Computed values

PBE0-D3(BJ)/SMD//B3LYP-D4 predicts that the HF pathway for Si–N cleavage of the SiO_xN_y model cluster Si(OSiH3)3-NHSiH3 in water (with 3 extra explicit water molecules and 1 M etchant, via an associative route) (remark: this method missed its lab check; the change with temperature is unreliable; ωB97M-V's Si-N barriers are far below those from measured etch rates) has a base-10 logarithm of the per-bond Eyring rate in s⁻¹ at 80 °C and an etchant concentration of 1 mol L⁻¹ of 2.1.